First-principles data

GGA-PBEsol gives the (101) surface plane of U3Si [I4/mcm, no. 140] (thickness t = 4.8 Å) a surface formation energy of 1.90 J m-2.
r²SCAN gives EuRhAl4Si2 [P4/mmm] a near-Fermi-level density of states (DOS, window half-width ≈ 0.4 eV) of 0.420 states/eV per atom, a spin polarisation of the electronic states near the Fermi level of 46.16 % and a highest spin moment of any atom of 6.824 Bohr magnetons.
GFN1-xTB (tight binding) gives Nb3S [C2, no. 5] a near-Fermi-level density of states (DOS, window half-width ≈ 0.4 eV) of 2.356 states/eV per atom.
HSE predicts that a (110) film of NbRhAl2 (about 8 Å thick (on the ordered crystal's own axes), with Co for the outermost Al) (remark: doubtful: the result may owe much to the strain of another method's geometry) has a workfunction of 4.08 eV.